Calculated properties

* wurtzite GaN in P63mc, Mn on Ga's site next to Sn on Ga's site, in its lowest form at each charge: HSE06 (remark: the pair may not be bound; a doubtful electronic state; it may have changed its form; not checked against measurements) transition level above the valence band top at -2% biaxial strain in the (001) plane (+2/+1) 0.429 eV
* MoN in Pnma, Zr diffusion via vacancies, on Mo's site, paired with a vacancy of Mo, axes b < c < a: r2SCAN (remark: a structure wasn't relaxed in its final electronic state) Bader charge of Zr (at the transition state) 2.03 e, magnetic moment of Zr (at the transition state) 0 μB, relaxation volume (at the transition state) 3.1 Å³, shortest Zr-N distance (at the transition state) 2.19 Å, shortest Zr-Mo distance (at the transition state) 2.77 Å